We ran PBE+D3(BJ) on P substituting for Te (site 1 of 6) in Bi3SbTe6 (P1) (1 in 18) and found that its lattice parameter along the a axis is 4.343 Å, its b is 7.443 Å, its c lattice constant is 10.31 Å, its average distance from the dopant site to its 3 nearest neighbors is 2.745 Å and its volumetric strain based on volume per atom is -2.603 %.